According to r2SCAN+rVV10, the reaction O-[C3H9Si]* + Ru(EtCp)(dmpd) → O-Ru(EtCp)* + [C3H9Si]dmpd (Ru(EtCp)(dmpd) = (2,4-dimethylpentadienyl)(ethylcyclopentadienyl)ruthenium) at a full inhibitor layer of (dimethylamino)trimethylsilane (bound by SiMe3(NMe2) + H* → SiC3H9* + C2H7N; 2.8 per nm²), less one molecule per cell, on amorphous SiO2 with 4.1 OH per nm² (1.45 nm² cell) (remark: not checked against measurements; a higher saddle may lie on the way; from a constrained structure, not a true saddle; one patch of a glass that a learned potential made; the slab has a lower form) has an energy of the transition state with respect to the separated reactants of 2.02 eV and an activation energy Ea referenced to the adsorbed state of 2.79 eV.

At the HSE06-D3(BJ)//r2SCAN+rVV10 level, the reaction [C4H10O3P]* + Ru(tmm)(CO)3 → [C4H10O3P]Ru(tmm)(CO)2* + CO (Ru(tmm)(CO)3 = tricarbonyl(trimethylenemethane)ruthenium) at a full inhibitor layer of butylphosphonic acid (bound by BuPO3H2 + OH* → PC4H10O3* + H2O; 5.4 per nm²) on amorphous Al2O3 with 7.2 OH per nm² (1.11 nm² cell) (remark: not checked against measurements; from a constrained structure, not a true saddle; one patch of a glass that a learned potential made; the reference layer relaxed to a lower form; the slab has a lower form) shows an energy of the transition state with respect to the separated reactants of 3.37 eV and an activation energy Ea referenced to the adsorbed state of 3.90 eV.

According to rev-vdW-DF2//r2SCAN+rVV10, the reaction Hf(NMe2)4 → C8H23HfN4* + H* (by C-H scission; Hf(NMe2)4 = tetrakis(dimethylamido)hafnium) at a full inhibitor layer of trimethoxy(propyl)silane (bound by Si(nPr)(OMe)3 → SiC6H15O3* + ½ H2; 1.9 per nm²), less one molecule per cell, on pristine Ru(0001) (1.57 nm² cell) (remark: not checked against measurements; an unconfirmed saddle) has an energy of the transition state with respect to the separated reactants of -1.17 eV, an activation energy Ea referenced to the adsorbed state of 0.25 eV and a ΔETS, inhibited minus uninhibited surface, each at its best site of 1.67 eV.

At the optB88-vdW//r2SCAN+rVV10 level, the reaction Hf(NO3)4 → HfN4O12* (with its ring open) at a full inhibitor layer of acetic acid (bound by AcOH → C2H3O2* + ½ H2; 7.4 per nm²) on bare W(110) (1.48 nm² cell) (remark: not checked against measurements; a higher saddle may lie on the way; an unconfirmed saddle; its electronic state is in doubt; other bonds change too; the inhibitors move aside, over an unknown barrier) shows an energy of the transition state with respect to the separated reactants of -0.73 eV.

At the rev-vdW-DF2//r2SCAN+rVV10 level, the reaction N-H* + MoCl5 → N-MoCl4* + HCl at a full inhibitor layer of 1,2,4-triazole (bound by triazole + NH2* → C2H2N3* + NH3; 3.4 per nm²), less one molecule per cell, on amorphous Si3N4 with 4.3 NH2 and 4.3 NH per nm² (1.16 nm² cell) (remark: not checked against measurements; an unconfirmed saddle; its edge-sharing tetrahedra may be unusually reactive; one patch of a glass that a learned potential made; the slab has a lower form) shows an energy of the transition state with respect to the separated reactants of 0.07 eV, an activation energy Ea referenced to the adsorbed state of 1.54 eV and a ΔETS, inhibited minus uninhibited surface, each at its best site of 0.91 eV.